First-principles data

Cu1 F2 Se6 [P1̄, No. 2] was studied in r²SCAN+rVV10, where its net spin moment equals 0.00 μB/atom.

Sc1 Ti1 [Pbcm, No. 57] was studied in r²SCAN, where its net spin moment equals 0.00 μB/atom.